## Ni₂CoFe₃ (No. 47)
PBE results
lattice parameter a: 2.517 Å
b-axis length: 3.547 Å
c-axis length: 7.614 Å
density ρ: 8.399 g/cm^3
mean nearest-neighbour distance: 2.516 Å
distance from cobalt to the closest atom in its first coordination shell: 2.517 Å